DFT results

LDA predicts that Sc$_2$Au$_2$SnGe (space group #115) has a mixing enthalpy with respect to F$\bar{4}$3m ScAuSn and F$\bar{4}$3m ScAuGe of 13.60 meV atom⁻¹.

PBEsol gives Ag3TiF7 (space group R3m) (+2% uniaxial strain along [11-20], other dimensions held) a strain energy of 1.364 meV atom⁻¹ and a stress along the uniaxial loading direction (positive for tension) of 1.603 GPa.

PET-MAD-S 1.6 (machine-learned potential) predicts that Cd$_2$Ge (space group #225) (remark: without LO-TO splitting) has a maximum zone-center phonon frequency (no LO-TO splitting) of 106 1/cm.

HISS predicts that Zn$_3$Hg$_3$Se$_2$S$_4$ (space group #8) has an average electron effective mass of 0.14 mₑ.

SevenNet-l3i5+D3(BJ) (machine-learned potential) predicts that Ca2LaRuO6 (space group P-1) (keeping the Ba2LaRuO6 lattice) (remark: doubtful: the cells may differ in a second way, such as a distortion that only some of them made, so their differences needn't come from the stated change) has a lowest zone-center optical phonon frequency (negative if imaginary) of 91.68 1/cm.

HISS+SOC predicts that CdGaBiTe$_2$Se$_2$ (space group #5) has a calculated band gap of 0.00 eV.

vdW-DF gives RhSb (space group P63/mmc) (remark: without LO-TO splitting) a maximum zone-center phonon frequency (no LO-TO splitting) of 193 1/cm.

PBEsol predicts that Sr$_4$As (space group #221) (in the Ba$_4$As lattice) has a Drude ħω_p (rms average over x, y and z) of 1.811 eV and a ρ × λ (directional average) of 27.82 10⁻¹⁶ Ω m².

PBEsol predicts that Hf$_2$NbN$_3$ (space group #71) has a lowest zone-center optical phonon frequency (negative if imaginary) of 110.6 1/cm.

SCAN predicts that Cd$_2$Pb$_2$SeTe$_3$ (space group #160) (remark: doubtful: it includes the strain energy of another functional's geometry) has an E$_{form}$ of -0.36 eV per atom.

HISS predicts that SnAuAgIn (space group I-4m2) has a lowest zone-center optical phonon frequency (negative if imaginary) of 46.32 1/cm.

HSE06 predicts that In$_5$Al$_2$P$_4$As$_3$ (space group #160) ((0001)-plane biaxial strain: +2.4%, cell clamped out of plane) has a lowest zone-center optical phonon frequency (negative if imaginary) of 31.89 1/cm.